Computed values

Calculations on BiInO$_3$ in Pnma, no. 62 with r2SCAN yield a hole mass in the heaviest direction of 4.58 mₑ, a holes' distance to the next band at their edge of 0.35 eV, an electrons' least distance to the next band, among the states near their edge of 0.67 eV, a holes' least distance to the next band, among the states near their edge of 0.00 eV, a distance from the electrons' edge to the other spin's of 0.00 eV and a distance from the holes' edge to the other spin's of 0.00 eV.